B3PW91 gives Ga2AlP2As (I-4m2) (at p = 3 GPa) a calculated electronic band gap of 2.52 eV. HISS predicts that Ga4NP2Sb (P3m1) (-2% uniaxial deformation along [1-100]) has a calculated electronic band gap of 0.00 eV.